First-principles data

With r2SCAN on r2SCAN+rVV10 geometries, we obtain for a surface W atom (bonded to 10 W, and to O of the adsorbate; 0.3 Å above the adsorbate-free surface's top heavy atom) beside intact adsorbed O2 on bare W(110) slab (adsorbed at a surface density of 0.88 × 10¹⁴ per cm²) (remark: at best metastable, as a reacted form is lower) an initial-state Bader charge of W (no core hole) of 0.47 e and a W Bader charge (core-hole state, incl. hole charge) of -0.07 e.